Formula  Symmetry  System  Functional  Remark  Result
InPd₆Gd₂  P-3m1  ε = +1.5% along [0001], all other strain components zero  DFT (r2SCAN)  doubtful  DOS near EF (about ±0.2 eV) 0.351 states/eV per atom
GaAg  Pm-3m  -  r²SCAN+SOC  -  DOS near EF (about ±0.2 eV) 0.354 states/eV per atom
Zn₂CaAs₂  P4/nmm  -  DFT (PBEsol)  doubtful  DOS near EF (about ±0.2 eV) 0.259 states/eV per atom
Ga₃W₂Ti  Cmmm  -  DFT (PBEsol)  -  DOS near EF (about ±0.2 eV) 0.562 states/eV per atom
Ga₅CoFe₄  P4/mmm  biaxially strained by +2% in the (001) plane, cell otherwise fixed  DFT (PBEsol)  -  DOS near EF (about ±0.2 eV) 1.009 states/eV per atom; spin polarization ratio near the Fermi energy -68.41 %; largest local magnetic moment (spin contribution) 0.831 μB; E_strain 11.13 meV atom⁻¹; average in-plane normal stress (+ tensile, − compressive) 7.743 GPa
Sn₂Co  I4/mcm  uniaxial strain ε = -1.5% along [001]  rVV10  -  DOS near EF (about ±0.2 eV) 0.483 states/eV per atom
NiTaB  Cmcm  at 8 gigapascals  r²SCAN+rVV10  -  DOS near EF (about ±0.2 eV) 0.313 states/eV per atom
UNaO₄  R-3m  under biaxial strain of +3.6% in the (0001) plane  OFR2  -  DOS near EF (about ±0.2 eV) 0.474 states/eV per atom; E_strain 29.10 meV atom⁻¹; average in-plane normal stress (+ tensile, − compressive) 9.265 GPa
AuCuGaAl  F-43m  on the lattice of NiCuGaAl  N12  -  DOS near EF (about ±0.2 eV) 0.303 states/eV per atom; mean carrier speed at the Fermi energy 7.229 10⁵ m/s
ZrTi5AlAs2  Amm2  on the lattice of Hf5ZrAlAs2  r²SCAN+SOC  -  DOS near EF (about ±0.2 eV) 0.477 states/eV per atom
NiPtFe₄  Cmmm  under biaxial strain of -1.6% in the (001) plane  MVS  -  DOS near EF (about ±0.2 eV) 0.825 states/eV per atom; spin polarization ratio near the Fermi energy -68.07 %; largest local magnetic moment (spin contribution) 2.943 μB
NbSiSe  P4/nmm  biaxially strained by +1.6% in the (001) plane, cell otherwise fixed  rev-vdW-DF2  -  DOS near EF (about ±0.2 eV) 0.450 states/eV per atom; E_strain 7.694 meV atom⁻¹; average in-plane normal stress (+ tensile, − compressive) 4.245 GPa
ZnCuIrCo  F-43m  -  PBEsol+SOC  -  DOS near EF (about ±0.2 eV) 0.743 states/eV per atom; largest local magnetic moment (spin contribution) 1.656 μB; largest orbital moment magnitude on any atom 0.106 μB
AlNbHf₂  Cmcm  uniaxial strain ε = -1% along [001]  hybrid DFT (HSE06)  -  DOS near EF (about ±0.2 eV) 0.572 states/eV per atom; E_strain 1.221 meV atom⁻¹; uniaxial stress (+ tensile, − compressive) -1.880 GPa
PdLaSi₂  Cmcm  -  DFT (LDA)  -  DOS near EF (about ±0.2 eV) 0.416 states/eV per atom
AgTi  Pm-3m  -  r²SCAN+SOC  -  DOS near EF (about ±0.2 eV) 0.739 states/eV per atom; largest local magnetic moment (spin contribution) 0.911 μB; largest orbital moment magnitude on any atom 0.005 μB